Ni at the Σ19 (116) symmetric tilt grain boundary about [1-10] in bcc Mo, 0.61 nm² per solute atom
functional: DFT (r2SCAN)
remark: not checked against measurements
free-surface segregation energy from a substitutional site in bulk Mo (negative if bound) (solute left where the cleavage finds it): -1.68 eV

Sn at the coincidence interface of Mo(110) with Ti-terminated TiN(111), one solute atom per 0.98 nm², matched at 14:13 surface cells, rotated by 0.8°, TiN strained by 0.2% and -2.7%
functional: DFT (r2SCAN)
remark: not checked against measurements; an idealized interface, with no sites tried inside the TiN
free-surface segregation energy from a substitutional site in bulk Mo (negative if bound) (solute on the TiN fracture surface): -1.61 eV

Si at the Mo(110)/TaN(0001) coincidence interface with Ta-terminated WC-type TaN, 1 solute per 1.05 nm², 15:14 surface unit cell match, twist angle 0.4°, TaN strain 1.4% and -0.7%
functional: DFT (r2SCAN)
remark: not checked against measurements; an idealized interface, with no sites tried inside the TaN; the host has moments that may be an artifact
free-surface segregation energy from a substitutional site in bulk Mo (negative if bound) (solute on the Mo fracture surface): -1.18 eV